Simulation summary

| compound | symmetry | case | theory | remark | result |
|---|---|---|---|---|---|
| Cr3CN | Cmcm | - | BEEF-vdW | - | mean density of states in a window of roughly ±0.4 eV centred on EF 0.922 states/eV per atom |
| Sc6NiGa2 | P-62m | neutral Ga_{Sc} (13-fold site), 27-atom cell | HSE06 | - | mean density of states in a window of roughly ±0.4 eV centred on EF 0.567 states/eV per atom; spin polarization around the Fermi energy 26.93 %; largest atomic spin magnetic moment 0.386 Bohr magnetons |
| RhPd3As8 | R-3 | Au_{Pd}, 1 in 6 | HSE06 | - | mean density of states in a window of roughly ±0.4 eV centred on EF 0.209 states/eV per atom |
| MgCu2O3 | Pmmn | - | PBEsol | - | mean density of states in a window of roughly ±0.4 eV centred on EF 0.352 states/eV per atom |
| ZnNbF6 | P312 | neutral F interstitial, 24-atom cell | r2SCAN | - | mean density of states in a window of roughly ±0.4 eV centred on EF 0.647 states/eV per atom |
| β-Ti3Au | Pm-3n | vanadium incorporated on the Au sublattice, 1 in 8 | AM05 | - | mean density of states in a window of roughly ±0.4 eV centred on EF 1.284 states/eV per atom |
| ZrNi6Pt2 | Immm | - | PBEsol | - | mean density of states in a window of roughly ±0.4 eV centred on EF 1.305 states/eV per atom; ΔE_mix vs. I4/mmm ZrPt8 and I4/mmm ZrNi8 -26.75 meV/atom |
| La2Ir3Ga | R-3m | - | HSEsol | - | mean density of states in a window of roughly ±0.4 eV centred on EF 0.391 states/eV per atom |
| B2 VRu | - | Pd_{V}, 6.25% Pd | HSE06 | - | mean density of states in a window of roughly ±0.4 eV centred on EF 0.687 states/eV per atom |
| La2Cu3Ga6 | P-62m | - | r²SCAN+SOC | - | mean density of states in a window of roughly ±0.4 eV centred on EF 0.479 states/eV per atom |
| BaNi4O8 | R-3m | Br_{Ni} (site 2 of 2), 1 in 8 | GAM | - | mean density of states in a window of roughly ±0.4 eV centred on EF 0.539 states/eV per atom; spin polarization around the Fermi energy 17.20 %; net spin magnetisation per cell 5.213 Bohr magnetons; largest atomic spin magnetic moment 1.510 Bohr magnetons |
| AuCu3 | P6_3/mmc | Li_{Cu}, 1 in 18 | r²SCAN+SOC | - | mean density of states in a window of roughly ±0.4 eV centred on EF 0.305 states/eV per atom |
| Ti3TaC2 | P63/mmc | - | r²SCAN+SOC | - | mean density of states in a window of roughly ±0.4 eV centred on EF 0.582 states/eV per atom |
| Zr3CuAl3Si2 | P31m | - | r²SCAN+SOC | - | mean density of states in a window of roughly ±0.4 eV centred on EF 0.351 states/eV per atom |
| Mn4N | Pm-3m | Bi_{Mn} (12-fold site), 12.5% Bi | LDA | - | mean density of states in a window of roughly ±0.4 eV centred on EF 0.933 states/eV per atom; spin polarization around the Fermi energy 23.66 %; net spin magnetisation per cell 0.499 Bohr magnetons; largest atomic spin magnetic moment 2.705 Bohr magnetons |
| Rh3Co | P6_3/mmc | Pt_{Rh}, 1 in 18 | r2SCAN | doubtful: two programs disagree under PBEsol | mean density of states in a window of roughly ±0.4 eV centred on EF 0.965 states/eV per atom; net spin magnetisation per cell 23.44 Bohr magnetons; largest atomic spin magnetic moment 2.267 Bohr magnetons |